Calculated properties

| crystal | space group | case | method | Ga–Si distance to the 4 nearest Si neighbors [Å] | stretching force constant between gallium and each of its 4 nearest silicon atoms [eV/Å²] |
|---|---|---|---|---|---|
| diamond cubic Si | Fd-3m | Ga on Si's site, charge -1 | PBEsol | 2.37 | 7.2 |
| 3C-SiC | F-43m | Ga on C's site, charge -1 | r2SCAN | 2.14 | 16.2 |